Calculated properties

When the reaction N-H* + Ru(EtCp)2 → N-Ru(EtCp)* + EtCpH (Ru(EtCp)2 = bis(ethylcyclopentadienyl)ruthenium) at a full inhibitor layer of butanoic acid (bound by nPrCOOH + NH2* → C4H7O2* + NH3; 4.3 per nm²), less one molecule per cell, on a-Si3N4 slab terminated by NH2 (4.3 nm⁻²) and NH (4.3 nm⁻²) (1.16 nm² cell) is calculated with r2SCAN+rVV10 (remark: an unconfirmed saddle; one patch of a glass that a learned potential made; the slab has a lower form), the Bader charge of the reacting N atom at the transition state is -1.66 e, the Bader charge of the reacting H atom at the transition state is 0.31 e, the Bader charge of the reacting Ru atom at the transition state is 0.85 e and the Bader charge of the reacting C atom at the transition state is -0.26 e.